First-principles data

tetragonal W2Ta3Ni [P4/mmm, tetragonal]
functional: DFT-r2SCAN
volume per atom: 16.0 Å³/atom

hexagonal NaMg5 [P6/mmm, hexagonal], at the lattice parameters of SrMg5
functional: DFT-HSE06
bulk modulus: 23 GPa

rhombohedral Zr2Au2C [R-3m, rhombohedral]
functional: vdW-DF3-opt2
heat of formation: -0.65 eV per atom

monoclinic RuNi2Cu3 [Pm, monoclinic], +2% biaxial (010) strain at constant perpendicular cell length
functional: DFT-PBEsol
theoretical energy band gap: 0.00 eV

monoclinic Ni8SbP2 [C2/m, monoclinic]
functional: PET-OMat-S (machine-learned potential)
heat of formation: -0.34 eV per atom

orthorhombic RuNi6Cu5 [Immm, orthorhombic]
functional: DFT-r2SCAN
remark: doubtful
heat of formation: 0.09 eV per atom

hexagonal Y5Zn3 [P63/mcm, hexagonal]
functional: SevenNet-0 (machine-learned potential)
remark: without LO-TO splitting
highest-frequency Γ mode without LO–TO splitting: 156 cm-1

hexagonal Hf6Sb2As [P-62m, hexagonal]
functional: r2SCAN+SOC
heat of formation: -0.63 eV per atom